We ran PET-OMat-S (machine-learned potential) on the (100) surface of YNbSi [I4/mmm] (5.9 Å film) and found that its surface formation energy is 1.67 J/m^2.
When the (101) surface of rutile SnO2 [P42/mnm] (8.0 Å film) is calculated with r²SCAN, the surface formation energy is 1.76 J/m^2.
When Bi2GaHf3Zr3(10-10) surface [P-62m] (13.2 Å thick film) is calculated with HSE06 (remark: doubtful: it includes the strain energy of another functional's geometry), the surface formation energy is 1.56 J/m^2.
We ran SevenNet-l3i5 (machine-learned potential) on HgS2Zn(010) surface [Pmc21] (13.8 Å thick film) and found that its surface formation energy is 0.19 J/m^2.
When Al2La3Sn2(100) surface [Immm] (8.8 Å thick film) is calculated with r²SCAN, the surface formation energy is 1.01 J/m^2.
We ran r²SCAN+SOC on Ru3Ti5(110) surface [P4/mmm] (6.5 Å thick film) (remark: doubtful: it includes the strain energy of another functional's geometry) and found that its surface formation energy is 2.41 J/m^2.
We ran GGA-PBEsol on Pd4RhY5(110) surface [P4/mmm] (9.8 Å thick film) and found that its surface formation energy is 1.16 J/m^2.
We ran GGA-PBEsol on Fe3Sc2Si(10-10) surface [P63/mmc] (4.2 Å thick film) and found that its surface formation energy is 2.17 J/m^2.
When the (100) surface of Mg3MnO4 [I4/mmm] (4.3 Å film) is calculated with PBEsol+SOC (remark: not the ground state; doubtful: it includes the strain energy of another functional's geometry), the surface formation energy is 0.89 J/m^2.
We ran GGA-PBEsol on BaGaPd2Sb(100) surface [P4/nmm] (4.6 Å thick film) and found that its surface formation energy is 0.76 J/m^2.
We ran GGA-PBEsol on D019 Fe3Ge(10-11) surface (15.1 Å thick film) and found that its surface formation energy is 2.34 J/m^2.
We ran BEEF-vdW on Ru5YZr4(101) surface [P4/mmm] (9.6 Å thick film) (remark: doubtful: it includes the strain energy of another functional's geometry) and found that its surface formation energy is 2.43 J/m^2.
When the (001) surface of InHBr [C2/m] (13.4 Å film) is calculated with HSE03 (remark: doubtful: it includes the strain energy of another functional's geometry), the surface formation energy is 0.06 J/m^2.
When the (100) surface of YTaO4 [Pmn21] (5.3 Å film) is calculated with MACE-MPA-0 (machine-learned potential), the surface formation energy is 0.91 J/m^2.
When Au4Cu5Zn(010) surface [C2/m] (3.9 Å thick film) is calculated with HSE06 (remark: doubtful: it includes the strain energy of another functional's geometry), the surface formation energy is 1.18 J/m^2.
When C3TaVW(11-20) surface [P3m1] (4.6 Å thick film) is calculated with r²SCAN, the surface formation energy is 3.10 J/m^2.
We ran PET-MAD-S 1.6 (machine-learned potential) on CuNiSb2(10-10) surface [P-3m1] (14.0 Å thick film) and found that its surface formation energy is 0.78 J/m^2.
When NbPRu(001) surface [Pnma] (7.1 Å thick film) is calculated with LDA (remark: doubtful: it includes the strain energy of another functional's geometry), the surface formation energy is 3.13 J/m^2.
When the (100) surface of CaAuAl [P4/nmm] (10.7 Å film) is calculated with MS-B86bl (remark: doubtful: it includes the strain energy of another functional's geometry), the surface formation energy is 0.93 J/m^2.
We ran HSE06 on the (100) surface of Zr3NbBi [C2/m] (10.9 Å film) (remark: doubtful: it includes the strain energy of another functional's geometry) and found that its surface formation energy is 1.74 J/m^2.
When the (100) surface of SrMgPdGe2 [I-4m2] (6.4 Å film) is calculated with GGA-PBEsol, the surface formation energy is 1.10 J/m^2.
When the (010) surface of Y6SbTe3S2 [C2/m] (12.3 Å film) is calculated with PET-MAD-S 1.6 (machine-learned potential), the surface formation energy is 0.97 J/m^2.
When CaLa2Zn(110) surface [P4mm] (12.9 Å thick film) is calculated with rev-vdW-DF2 (remark: doubtful: it includes the strain energy of another functional's geometry), the surface formation energy is 0.81 J/m^2.
When CuIn3La3Rh2(10-10) surface [P-62m] (13.0 Å thick film) is calculated with HSEsol (remark: doubtful: it includes the strain energy of another functional's geometry), the surface formation energy is 1.15 J/m^2.